DFT results

Ga2VPO8 (space group P-4) | HSE06+BSE | binding energy of the lowest direct exciton: 2.757 eV | energy of the lowest bright exciton: 3.212 eV | refractive index at 589 nm with excitons: 1.688
TiZr2Si2(100) surface (space group P4/mbm), film 6.8 angstroms in thickness | GGA-PBEsol | density of states within about 0.2 eV of the Fermi level: 1.249 states/eV per atom
Ga3PdIr2(110) surface (space group P4/mmm), film 6.2 angstroms in thickness | HISS | calculated band gap: 0.00 eV
Co3Ru3Ta2 (space group P4mm), Pt at the Co position (next to 4 Co, 4 Ru and 4 Ta), substituted fraction x = 1/12 | r2SCAN+rVV10 | substitution energy: -1.28 eV
Li2ZrO3 (space group Cmmm), (100) surface, 8.4 Å film | HSEsol | electron affinity: 1.11 eV
MgPbF6 (space group R-3), (11-20) surface, 5.3 Å film | HSE | calculated band gap: 4.43 eV
MgCs2Br4(100) surface (space group I4/mmm), film 8.0 angstroms in thickness | DFT-LDA | ionization potential: 5.59 eV
Mo5Ge3C (space group P63/mcm) | DFT-LDA | density of states within about 0.4 eV of the Fermi level: 0.729 states/eV per atom
Sn4CuCo2(10-11) surface (space group R-3m), film 7.0 angstroms in thickness | HSE (remark: doubtful: it includes the strain energy of another functional's geometry) | surface energy: 1.03 J/m²
Ga4Ru5Mn(110) surface (space group P4/mmm), film 8.4 angstroms in thickness | r2SCAN+rVV10 (remark: doubtful: it includes the strain energy of another functional's geometry) | surface energy: 2.32 J/m²
Al7Ni5Rh2 (space group P2/m), neutral Al monovacancy (site 4 of 4), 28-site supercell | SOGGA | density of states within about 0.4 eV of the Fermi level: 0.458 states/eV per atom
AlYGeO5 (space group Pbam) | GGA-PBEsol | formation energy: -2.85 eV per atom
BaMg2AgGe (space group I4mm), neutral Ge vacancy, 25-atom cell | GGA-PBEsol | density of states within about 0.4 eV of the Fermi level: 0.487 states/eV per atom
RuCo2Ag (space group P3m1), (11-20) surface, 3.9 Å film | r2SCAN+rVV10 | density of states within about 0.2 eV of the Fermi level: 0.739 states/eV per atom | spin polarisation near the Fermi level: -49.37 % | largest spin moment on one atom: 2.194 μB
AgAu5Sc6, (010) slab, slab thickness ca. 7 Å, Miller indices {110} in the underlying cubic lattice, Pd substitution at the outermost Au positions | mBEEF | work function: 3.50 eV
AlYSi2 (space group P-3m1), neutral Si monovacancy (3-fold site), 32-site supercell | HSE (remark: doubtful) | density of states within about 0.4 eV of the Fermi level: 0.191 states/eV per atom
Ba3Na3AsSb2 (space group P-62m) | BEEF-vdW (remark: doubtful: it includes the strain energy of another functional's geometry) | formation energy: -0.87 eV per atom
Bi2Ti2Sr2OF2 (space group Fmmm) | HSE | density of states within about 0.4 eV of the Fermi level: 0.264 states/eV per atom
ordered CsCl0.75Br0.25 (space group Pm-3m), Se at the Br position, substituted fraction x = 1/4 | GGA-PBEsol | calculated widest gap near the Fermi level: 3.513 eV | calculated gap between filled and empty levels: 0.000 eV
Ga5InS6 (space group P3m1), Zn at the In position, substituted fraction x = 1/4 | HSE06+D3(BJ) (remark: doubtful: it includes the strain energy of another functional's geometry) | substitution energy: 0.93 eV
Cu3AsSe4 (space group I-42m), Mg substituting for As, 1 in 4 | optB88-vdW | density of states within about 0.4 eV of the Fermi level: 0.506 states/eV per atom
NpBr3 (space group P63/m) | HISS | calculated band gap: 4.08 eV
Cu3RhCo2Zr3Si6 (space group F222) | MACE-MPA-0 (machine-learned potential) | transverse speed of sound in a polycrystal: 3.460 km/s | elastic Debye temperature: 474.2 K
MoNbHf2C4(11-20) surface (space group R3m), film 4.8 angstroms in thickness | r2SCAN+D3(BJ)+SOC (remark: doubtful: it includes the strain energy of another functional's geometry) | surface energy: 3.75 J/m²
A15 V3Sn (space group Pm-3n), In substituting for V, 1 in 24 | HSE (remark: doubtful: the cell isn't fully relaxed) | density of states within about 0.4 eV of the Fermi level: 0.594 states/eV per atom
Cu7GaAl4 (space group P-1), neutral Al vacancy (next to 3 Al, 8 Cu and 1 Ga), 24-atom cell | HSE (remark: doubtful) | density of states within about 0.4 eV of the Fermi level: 0.195 states/eV per atom
AgY3Mg2 (space group P4/mmm), neutral Mg monovacancy, 24 atoms per supercell, pure elements as reference | PET-OMat-S (machine-learned potential) | formation energy: 1.43 eV
Al2PtBa(11-20) surface (space group R3m), film 10.9 angstroms in thickness | r2SCAN+rVV10 | surface energy: 1.00 J/m²
Sn3Y4La2O2 (space group I4/mmm) | GGA-PBEsol (remark: without LO-TO splitting) | highest zone-center phonon frequency: 339 cm⁻¹
triclinic CuWO4 (space group P-1), Ca substituting for W, 1 in 4 | GGA-PBEsol (remark: not the ground state) | density of states within about 0.4 eV of the Fermi level: 0.351 states/eV per atom | spin polarisation near the Fermi level: -6.22 % | net spin moment of the cell: 1.983 μB | largest spin moment on one atom: 0.774 μB
ordered In0.25Ga0.75Se0.75S0.25, Zn at the Ga position (next to 1 In, 1 S and 2 Se) in a sheet, substituted fraction x = 1/12 | HSE (remark: doubtful) | electron affinity: 5.25 eV
BiAlS2 (space group R-3m) | r²SCAN | lattice constant a: 3.520 Å | lattice constant c: 24.57 Å | density: 5.670 g/cm³ | mean distance to the nearest neighbour: 2.508 Å | shortest distance between two atoms: 2.411 Å